Simulation summary

With RPBE//rev-vdW-DF2, we obtain for the reaction Ru(CH2CHCHCH2)(PhEt)* → Ru(CH2CHCHCH)(PhEt)* + H* on Ru(10-15) precovered with 11.8 H per nm² (1.69 nm² cell, PhEt: ethylbenzene) (remark: the barrier may be too low, as DFT didn't follow the whole path; it binds differently on the clean surface) a ΔEa,app (covered − clean), with gas-phase reference states of 1.61 eV.